DFT results

| Compound | Space group | Theory | Remark | Excess enthalpy over a mechanical mixture of Amm2 Rb$_{2}$PdF$_{3}$Br and Amm2 Rb$_{2}$PdCl$_{3}$Br [meV per atom] |
|---|---|---|---|---|
| Rb$_{2}$PdCl$_{2}$FBr | Amm2 | DFT-LDA | doubtful: it includes the strain energy of another functional's geometry | 9.069 |